- Ba1 Mo1 O6 Sb1 (P312): LAK mean density of states in a window of roughly ±0.2 eV centred on E_F 0.301 states/eV per atom
- Rh-Ni-Al compound RhNiAl₂ (Fm3̄m): r²SCAN mean density of states in a window of roughly ±0.2 eV centred on E_F 0.591 states/eV per atom, avg. Fermi velocity v_F 5.027 10⁵ m/s
- Sr-Sc-Ag-Ga compound SrScAg₂Ga₂ (P3̄m1): TPSS mean density of states in a window of roughly ±0.2 eV centred on E_F 0.503 states/eV per atom
- Cu2In3Sn (Cmmm): r²SCAN mean density of states in a window of roughly ±0.2 eV centred on E_F 0.395 states/eV per atom
- Zr-Mo compound ZrMo₃ (Immm), cell parameters taken from TiMo₃: LDA mean density of states in a window of roughly ±0.2 eV centred on E_F 0.574 states/eV per atom, avg. Fermi velocity v_F 6.668 10⁵ m/s
- nickel silver tin antimonide Ni₃AgSn₂Sb (Cm), +3% equibiaxial strain in (100): r2SCAN+rVV10 mean density of states in a window of roughly ±0.2 eV centred on E_F 0.425 states/eV per atom, strain energy per atom 14.25 meV atom⁻¹, ⟨σ_∥⟩ (tension positive) 4.246 GPa
- PdTeI2 (P21/m), +2.25% shear strain between [100] and [010]: LDA (remark: doubtful: this method may have relaxed the cell to another structure than the given one) mean density of states in a window of roughly ±0.2 eV centred on E_F 0.146 states/eV per atom
- Sr-Ni-Co-Sn compound SrNiCoSn₂ (P4/nmm), cell parameters taken from SrNiIrSn₂: r²SCAN mean density of states in a window of roughly ±0.2 eV centred on E_F 0.891 states/eV per atom
- ordered Ti₀.₅Hf₀.₅N (R3̄m): GGA-PBEsol mean density of states in a window of roughly ±0.2 eV centred on E_F 0.388 states/eV per atom, avg. Fermi velocity v_F 6.655 10⁵ m/s
- Ni3Sn-type Ti₃In, -1% equibiaxial strain in (0001): r²SCAN mean density of states in a window of roughly ±0.2 eV centred on E_F 0.869 states/eV per atom, strain energy per atom 3.243 meV atom⁻¹, ⟨σ_∥⟩ (tension positive) -2.497 GPa
- Sr2IrRhZn4 (Amm2), +1.12% shear strain between [001] and [100]: GGA-PBEsol mean density of states in a window of roughly ±0.2 eV centred on E_F 0.517 states/eV per atom, strain energy per atom 0.124 meV atom⁻¹, stress in shear 0.175 GPa
- Nb-W-Ta compound Nb₂WTa₅ (Imm2): HSE mean density of states in a window of roughly ±0.2 eV centred on E_F 0.983 states/eV per atom
- BaNiCu2 (R3m): r²SCAN mean density of states in a window of roughly ±0.2 eV centred on E_F 0.548 states/eV per atom, avg. Fermi velocity v_F 5.054 10⁵ m/s
- Fe-Pd-Ni compound Fe₂Pd₃Ni₃ (Pmmm), -1% equibiaxial strain in (001): HISS mean density of states in a window of roughly ±0.2 eV centred on E_F 0.264 states/eV per atom, spin polarization near the Fermi level -23.86 %, largest on-site spin moment 3.536 μ_B
- rubidium ruthenium sulfide RbRuS₂ (C2/c), 3 GPa: HSE (remark: doubtful: the average over energy may be far from the value at the Fermi level itself, and can even change the other way) mean density of states in a window of roughly ±0.2 eV centred on E_F 0.176 states/eV per atom
- La2Mo2C3 (C2/m): WC mean density of states in a window of roughly ±0.2 eV centred on E_F 0.403 states/eV per atom
- zirconium nickel antimonide ZrNi₄Sb (F4̄3m), +1.2% equibiaxial strain in (001): r²SCAN mean density of states in a window of roughly ±0.2 eV centred on E_F 0.325 states/eV per atom, spin polarization near the Fermi level -69.75 %, largest on-site spin moment 0.321 μ_B
- RuIr (P-3m1): vdW-DF (remark: doubtful: the average over energy may be far from the value at the Fermi level itself, and can even change the other way) mean density of states in a window of roughly ±0.2 eV centred on E_F 0.987 states/eV per atom
- mercury cadmium telluride Hg₂CdTe₃ (P3̄m1), cell parameters taken from Hg₂ZnTe₃: PBEsol+D3(BJ) mean density of states in a window of roughly ±0.2 eV centred on E_F 0.417 states/eV per atom
- Ba-Pd-Ga compound BaPd₂Ga (R3̄m): TASK mean density of states in a window of roughly ±0.2 eV centred on E_F 0.416 states/eV per atom, avg. Fermi velocity v_F 6.063 10⁵ m/s
- titanium tin platinum telluride TiSnPtTe₆ (Cm), -3.6% equibiaxial strain in (010): HSE mean density of states in a window of roughly ±0.2 eV centred on E_F 0.079 states/eV per atom
- C1 Ge1 Pb1 (I4₁md): HSE12 mean density of states in a window of roughly ±0.2 eV centred on E_F 0.388 states/eV per atom
- Hf1 S4 Se2 Ti2 (Cm), 8 GPa: rev-vdW-DF2 mean density of states in a window of roughly ±0.2 eV centred on E_F 0.227 states/eV per atom
- strontium palladium zinc germanide Sr₂Pd₃ZnGe₄ (P4̄m2), -1% uniaxial strain parallel to [001]: BEEF-vdW mean density of states in a window of roughly ±0.2 eV centred on E_F 0.443 states/eV per atom